First-principles data

Pb3O2Se [#8] by DFT (r2SCAN) => magnetic moment per atom 0.00 Bohr magnetons per atom